HfPt2Ga (P63/mmc), on the lattice of TiPt2Ga
functional: r2SCAN
D(E) averaged from about 0.2 eV below to about 0.2 eV above EF: 0.378 states/eV per atom

Cr3Si (trichromium silicide) (No. 225), -1.6% [001] uniaxial strain
functional: r²SCAN-L
remark: doubtful
D(E) averaged from about 0.2 eV below to about 0.2 eV above EF: 0.495 states/eV per atom
mean magnitude of the group velocity on the Fermi surface: 2.808 10⁵ m/s
electron spin polarization in an energy window around EF: -80.76 %
largest local spin magnetic moment μ_spin: 1.621 Bohr magnetons
total energy per atom referenced to zero strain: 2.062 meV/atom
longitudinal stress in uniaxial tension (+) or compression (−): -3.865 GPa

Sn2Pd3S2 (No. 166)
functional: r2SCAN
D(E) averaged from about 0.2 eV below to about 0.2 eV above EF: 0.392 states/eV per atom

Zn3PdBa (No. 107)
functional: PBEsol
D(E) averaged from about 0.2 eV below to about 0.2 eV above EF: 0.501 states/eV per atom
isotropically averaged Drude plasma energy: 5.241 eV
in-plane Drude plasma frequency: 5.719 eV
ωp ∥ c: 4.122 eV
⟨ρλ⟩ (orientational average): 12.20 10⁻¹⁶ Ω m²
bulk resistivity × MFP, basal plane: 10.52 10⁻¹⁶ Ω m²

InZnZr4N2 (No. 187), fixed Ti4ZnInN2 cell
functional: PBEsol
D(E) averaged from about 0.2 eV below to about 0.2 eV above EF: 0.420 states/eV per atom

TiHfP (No. 189)
functional: r2SCAN
D(E) averaged from about 0.2 eV below to about 0.2 eV above EF: 0.868 states/eV per atom

Mo2CSi (No. 44)
functional: PBEsol
remark: doubtful: the cells may differ in a second way, such as a distortion that only some of them made, so their differences needn't come from the stated change
D(E) averaged from about 0.2 eV below to about 0.2 eV above EF: 0.535 states/eV per atom
mean magnitude of the group velocity on the Fermi surface: 3.935 10⁵ m/s
isotropically averaged Drude plasma energy: 4.564 eV
⟨ρλ⟩ (orientational average): 10.61 10⁻¹⁶ Ω m²

AgIrSc2 (No. 123)
functional: MS2
D(E) averaged from about 0.2 eV below to about 0.2 eV above EF: 0.568 states/eV per atom
mean magnitude of the group velocity on the Fermi surface: 4.119 10⁵ m/s

Ti2NbMg (P4/mmm)
functional: r2SCAN
D(E) averaged from about 0.2 eV below to about 0.2 eV above EF: 1.238 states/eV per atom
mean magnitude of the group velocity on the Fermi surface: 2.652 10⁵ m/s
isotropically averaged Drude plasma energy: 4.035 eV
in-plane Drude plasma frequency: 4.279 eV
ωp ∥ c: 3.494 eV
⟨ρλ⟩ (orientational average): 10.17 10⁻¹⁶ Ω m²

PtNO2F6 (No. 65), under 3 GPa
functional: rVV10
D(E) averaged from about 0.2 eV below to about 0.2 eV above EF: 0.635 states/eV per atom
electron spin polarization in an energy window around EF: -73.17 %
largest local spin magnetic moment μ_spin: 0.397 Bohr magnetons

V4ZnAlC2 (P-6m2), on the lattice of V4AuAlC2
functional: MS2
D(E) averaged from about 0.2 eV below to about 0.2 eV above EF: 0.603 states/eV per atom

GaFe5 (No. 65)
functional: HSE06
D(E) averaged from about 0.2 eV below to about 0.2 eV above EF: 0.284 states/eV per atom
electron spin polarization in an energy window around EF: -25.80 %
largest local spin magnetic moment μ_spin: 3.077 Bohr magnetons

MoHf2 (No. 63)
functional: HSEsol+SOC
D(E) averaged from about 0.2 eV below to about 0.2 eV above EF: 0.752 states/eV per atom

MoW4 (No. 12)
functional: HSE06
D(E) averaged from about 0.2 eV below to about 0.2 eV above EF: 0.344 states/eV per atom

Cu2LaBaGe2 (No. 99)
functional: BEEF-vdW
D(E) averaged from about 0.2 eV below to about 0.2 eV above EF: 0.514 states/eV per atom

γ′-Ni3Ti
functional: optB88-vdW
D(E) averaged from about 0.2 eV below to about 0.2 eV above EF: 0.616 states/eV per atom
mean magnitude of the group velocity on the Fermi surface: 1.687 10⁵ m/s
Hill shear modulus: 89.63 GPa
polycrystalline Young's modulus (Hill): 233.1 GPa
single-crystal elastic constant C11: 286.9 GPa
single-crystal elastic constant C12: 148.1 GPa

α-titanium (No. 194), +1.5% shear deformation between [11-20] and [1-100]
functional: HSE06
D(E) averaged from about 0.2 eV below to about 0.2 eV above EF: 0.569 states/eV per atom
mean magnitude of the group velocity on the Fermi surface: 4.180 10⁵ m/s
total energy per atom referenced to zero strain: 0.610 meV/atom
τ: 0.766 GPa

ZnAuNb4C2 (No. 187)
functional: TPSS
D(E) averaged from about 0.2 eV below to about 0.2 eV above EF: 0.527 states/eV per atom

NbTaHfC3 (No. 156), -1.2% (11-20) biaxial strain
functional: EV93
D(E) averaged from about 0.2 eV below to about 0.2 eV above EF: 0.272 states/eV per atom

WTaGe2Si2 (No. 65)
functional: LAK
D(E) averaged from about 0.2 eV below to about 0.2 eV above EF: 0.227 states/eV per atom

Cu3Au2 (No. 139)
functional: r2SCAN
D(E) averaged from about 0.2 eV below to about 0.2 eV above EF: 0.279 states/eV per atom

SnIn3AgAu (No. 25)
functional: PBEsol
D(E) averaged from about 0.2 eV below to about 0.2 eV above EF: 0.362 states/eV per atom

BaAg2Pb2 (I4/mmm)
functional: HSE06
D(E) averaged from about 0.2 eV below to about 0.2 eV above EF: 0.344 states/eV per atom

AlZr (P4/nmm), on the lattice of MgZr
functional: PBEsol+SOC
D(E) averaged from about 0.2 eV below to about 0.2 eV above EF: 0.899 states/eV per atom
mean magnitude of the group velocity on the Fermi surface: 2.868 10⁵ m/s

SnAlNi (No. 216)
functional: r²SCAN+rVV10
D(E) averaged from about 0.2 eV below to about 0.2 eV above EF: 0.317 states/eV per atom
mean magnitude of the group velocity on the Fermi surface: 10.02 10⁵ m/s
isotropically averaged Drude plasma energy: 7.242 eV
⟨ρλ⟩ (orientational average): 9.803 10⁻¹⁶ Ω m²

Fe3SnGe2 (No. 191), -1.5% [11-20] uniaxial strain
functional: r²SCAN+SOC
D(E) averaged from about 0.2 eV below to about 0.2 eV above EF: 0.530 states/eV per atom
largest local spin magnetic moment μ_spin: 2.355 Bohr magnetons
maximum absolute local orbital moment: 0.055 Bohr magnetons

Ga3AgLa2 (No. 8)
functional: SG4
D(E) averaged from about 0.2 eV below to about 0.2 eV above EF: 0.505 states/eV per atom

FeIr2Cd3 (P4/mmm)
functional: HISS
remark: not the ground state
D(E) averaged from about 0.2 eV below to about 0.2 eV above EF: 0.199 states/eV per atom
electron spin polarization in an energy window around EF: 5.83 %
largest local spin magnetic moment μ_spin: 3.478 Bohr magnetons

RuPd2NiGe2 (P-4m2), +1.5% uniaxial strain along [001]
functional: HSE06
D(E) averaged from about 0.2 eV below to about 0.2 eV above EF: 0.461 states/eV per atom

PtMgCaGe2 (No. 119)
functional: HSE06
D(E) averaged from about 0.2 eV below to about 0.2 eV above EF: 0.241 states/eV per atom
Hill shear modulus: 47.87 GPa
polycrystalline Young's modulus (Hill): 120.9 GPa
single-crystal elastic constant C11: 136.1 GPa
single-crystal elastic constant C12: 43.14 GPa
single-crystal elastic constant C13: 59.86 GPa

Cu4NiAl (No. 123)
functional: HSEsol+SOC
D(E) averaged from about 0.2 eV below to about 0.2 eV above EF: 0.267 states/eV per atom

Ag3Cu (P63/mmc), on the lattice of Pt3Cu
functional: HSE06
D(E) averaged from about 0.2 eV below to about 0.2 eV above EF: 0.270 states/eV per atom